Compound	Symmetry	Case	Method	Remark	Substitution energy [eV]
ordered Mg₀.₄Cd₀.₄Zn₀.₂Te	Cm, No. 8	substitutional As impurity at the Te site (As_Te) (site 1 of 5), 1 in 15	LDA	doubtful: it includes the strain energy of another functional's geometry	1.7
TaTiHf₂N	P4/mmm, No. 123	substitutional Nb impurity at the Hf site (Nb_Hf), 1 in 12	r²SCAN	-	0.3